DFT results

compound, symmetry, functional, result
Fe1 Ni1 S4, P21/c, GGA-PBE, largest atomic moment 0.90 μB; magnetisation 0.00 T; size of the spin polarisation at Fermi level 0.0 %; lead of parallel spins over the best other order -38 meV per magnetic atom
Ac1 Cu1 S2, Pnma, r²SCAN, formation energy -1.71 eV/atom
LaThPN4, P21/m, "an optimally tuned hybrid (PBE-based, with a spin-orbit correction)", "calculated excess of the least direct gap over the band gap, by the optimally tuned hybrid 0.13 eV"
Cr1 F6 Li1 Sc1, P2/c, r2SCAN+rVV10, net magnetic moment 0.00 μB/atom
Ba2CrOsO6, P-6m2, HSE, net magnetic moment 0.00 μB/atom
LiAgF4, I4/mcm, HSE, calculated least direct gap 3.22 eV
Ir2 Pa1, Fd-3m, r²SCAN, formation energy -0.83 eV/atom
Cu2TiI2Cl3, Cmcm, r2SCAN+rVV10, calculated least direct gap 0.31 eV
Cs2SiTeO6, P-31c, r2SCAN+rVV10, bulk modulus 35 GPa
NaAgThS3, C2/m, r2SCAN+rVV10, formation energy -1.51 eV/atom
Fe3 Ga1 O6, Pc, r²SCAN, largest atomic moment 3.74 μB; magnetisation 0.00 T; lead of parallel spins over the best other order -318 meV per magnetic atom
Al1 Gd2, Pnma, r²SCAN, largest atomic moment 7.47 μB; magnetisation 2.19 T; size of the spin polarisation at Fermi level 31 %; lead of parallel spins over the best other order 12 meV per magnetic atom